Simulation summary

We ran DFT-PBEsol on L12 Pd3Sn (No. 221) (remark: without LO-TO splitting) and found that its top zone-centre optical mode is 207 cm⁻¹.
We ran DFT-PBEsol on W (P6/mmm) and found that its bulk resistivity × MFP, basal plane is 7.202 10⁻¹⁶ Ω m² and its ρλ along the c-axis is 3.626 10⁻¹⁶ Ω m².